First-principles data

formula	symmetry	theory	remark	result
Sc₈P₃S₄	C2/m	DFT-r2SCAN	-	heat of formation -1.84 eV atom⁻¹
FeW₄Hf₉	P6₃/mmc	DFT-r2SCAN	metallic, and in good metals electrons carry most of the heat	Pugh's ductility index (B/G) 2.62; v_l 3.89 km s⁻¹; transverse wave speed c_T 1.96 km s⁻¹; average elastic wave velocity v_m 2.19 km s⁻¹; Debye temp. 242 K; minimum phonon thermal conductivity 0.60 W/m-K
AlY₃S	Pnma	r2SCAN+rVV10	-	electron occupation of the 4d subshell per yttrium atom 2.1; yttrium 4d band centre (filled states only, Fermi level at zero) -1.98 eV; electron occupation of the 3p subshell per aluminum atom 2.5; aluminum 3p band centre (filled states only, Fermi level at zero) -1.43 eV; electron occupation of the 3p subshell per sulfur atom 4.5; sulfur 3p band centre (filled states only, Fermi level at zero) -5.18 eV
SnZnAg₂Te₃S	Cm	r2SCAN+rVV10	-	average Bader volume per Ag atom 24.0 Å³; average Bader volume per Zn atom 16.3 Å³; average Bader volume per Sn atom 24.4 Å³; average Bader volume per Te atom 38.8 Å³; average Bader volume per S atom 27.2 Å³
La2TiIr3Si4	P-4m2	DFT-r2SCAN	-	ratio of absorption cross-section to particle volume for a small sphere suspended in water at wavelengths of 400 to 700 nm 18 μm²/μm³; ratio of absorption cross-section to particle volume for a small sphere suspended in water at wavelengths of 700 to 1350 nm 6.2 μm²/μm³
TiGaAl2	P4/mmm	DFT-r2SCAN	-	ρλ along the worst axis 9.82 ×10⁻¹⁶ Ω m²
LaCoCuGe2	I-4m2	DFT-r2SCAN	-	stiffness coefficient c11 187 GPa; stiffness coefficient c12 45.8 GPa; stiffness coefficient c13 74.5 GPa; stiffness coefficient c33 160 GPa; stiffness coefficient c44 82.2 GPa; stiffness coefficient c66 64.1 GPa
Ir₂Ni	Pnma	DFT-HSE06	-	calculated energy band gap 0.00 eV
FeMg₃₀BaO₃₂	P4/mmm	r2SCAN+U	-	net spin moment 0.06 Bohr magnetons per atom
CrSrC	P4/nmm	r2SCAN+rVV10	-	optical reflectivity R at 450 nm 27 %; optical reflectivity R at 550 nm 30 %; optical reflectivity R at 633 nm 40 %; optical reflectivity R at 650 nm 41 %
Al₂RhLa	Cmcm	DFT-r2SCAN	-	V/N 20.7 Å³/atom
NbSc₂Ba₃O₉	P3̄m1	DFT-r2SCAN	-	free-carrier plasma frequency 1.28 eV; v_F,rms 1.76 ×10⁵ m/s; figure of merit ρ_0λ 55.8 ×10⁻¹⁶ Ω m²; lowest Drude plasma frequency 0.67 eV; ω_p,max 1.49 eV; best-axis ρλ 41.2 ×10⁻¹⁶ Ω m²
ZrKRbF₆	P3̄1c	r2SCAN shifted to the HSE06 gap	-	static refractive index n(0) 1.39; high-frequency dielectric constant 1.94; real part of the complex refractive index at 589 nm 1.40; long-wavelength birefringence 0.016; birefringence at 589 nm 0.016; V-number 83
AlSc₄GeN₂	P6̄m2	DFT-r2SCAN	-	optical reflectivity R at 450 nm 49 %; optical reflectivity R at 550 nm 47 %; optical reflectivity R at 633 nm 50 %; optical reflectivity R at 650 nm 52 %
CoNiF₄	Cmmm	r2SCAN+U	-	stiffness coefficient c44 40.1 GPa; stiffness coefficient c55 43.8 GPa; stiffness coefficient c66 7.5 GPa
SnZnCuTi	Pmmm	DFT-r2SCAN	-	shear modulus μ 65.9 GPa; Young's modulus of elasticity 166 GPa; Poisson's ratio 0.26; crystallographic density D_x 7.72 g/cm^3; inverse volume compressibility 117 GPa; universal anisotropic index 0.12